RbCu₂SnF₈ in P1̄ by r²SCAN+U → average Bader volume of Rb 25.7 Å³, average Bader volume of Cu 12.6 Å³, average Bader volume of Sn 9.3 Å³, average Bader volume of F 15.5 Å³
Er₃ONS₂ in C2/m by DFT (r2SCAN) → average Bader volume of Er 14.3 Å³, average Bader volume of O 13.2 Å³, average Bader volume of N 17.5 Å³, average Bader volume of S 28.5 Å³
Cs₃KMn₂Br₉ in P3̄m1 by r²SCAN+U+rVV10 → average Bader volume of Cs 39.7 Å³, average Bader volume of K 18.9 Å³, average Bader volume of Mn 11.5 Å³, average Bader volume of Br 38.2 Å³
Fe2CoSn in F-43m by DFT (r2SCAN) → average Bader volume of Fe 12.0 Å³, average Bader volume of Co 12.7 Å³, average Bader volume of Sn 16.5 Å³
La3CuAg in Cmcm by DFT (r2SCAN) → average Bader volume of La 28.7 Å³, average Bader volume of Cu 27.1 Å³, average Bader volume of Ag 30.4 Å³
Hf₂Pd₉Al in P4/mmm by DFT (r2SCAN) → average Bader volume of Hf 12.3 Å³, average Bader volume of Pd 16.9 Å³, average Bader volume of Al 8.1 Å³
α-Ho₂Si₂O₇ by DFT (r2SCAN) → average Bader volume of Ho 12.8 Å³, average Bader volume of Si 2.8 Å³, average Bader volume of O 14.0 Å³
TiPd₃In in C2/c by DFT (r2SCAN) → average Bader volume of Ti 10.2 Å³, average Bader volume of Pd 17.8 Å³, average Bader volume of In 15.8 Å³